Computed values

TiSi (space group P2<sub>1</sub>3, cubic) by LDA => volume 15 Å³/atom
Mg3Al2SiO8 (space group Cm), -0.5% biaxial strain in the (010) plane by HLE16 => computed band gap E<sub>g</sub> 4.9 eV
Al<sub>6</sub>NiCoRh<sub>4</sub> (space group C2/m, monoclinic) by MACE-MPA-0 (machine-learned potential) => bulk elastic modulus 193 GPa
Hg<sub>4</sub>CdMgS<sub>6</sub> (space group Cm, monoclinic), -0.8% uniaxial strain along [100] by HSE06 => lattice parameter along the a axis 7.142 Å, cell parameter along the b axis 12.52 Å, unit cell dimension c 6.799 Å, theoretical density 6.182 g/cm³, mean nearest-neighbour distance 2.513 Å, shortest S–neighbor distance in the first coordination shell 2.455 Å